Simulation summary

Q: What does transition-state theory on optB88-vdW//r²SCAN+rVV10 (no better than guessing on published processes) give for the initial uptake of tricarbonyl(trimethylenemethane)ruthenium after the inhibitor acetylacetone (enol) (100 Pa; a layer with a one-molecule gap in each cell wherever it stays) on bare TiN(100) surface versus an amorphous SiO2 surface with 4.1 OH per nm² (under 10 Pa of precursor) (remark: r2SCAN+rVV10 missed its lab check on sticking probabilities; first steps on ideal surfaces, not a film's selectivity; one patch of a glass that a learned potential made; the limits are for a further step that takes 1 s or no time; the reference surface relaxed to a lower form; the slab has a lower form; this approach missed its lab check on selectivity; uptake on TiN(100) may be too low)?
A: The lower limit of log10(uptake rate on TiN(100) / uptake rate on SiO2) at 250 °C is -20.1, the lower limit of log10(uptake rate on TiN(100) / uptake rate on SiO2) at 350 °C is -17.0, the upper bound of the log10 uptake-rate ratio of TiN(100) to SiO2 at 250 °C is -17.8 and the upper bound of the log10 uptake-rate ratio of TiN(100) to SiO2 at 350 °C is -13.1.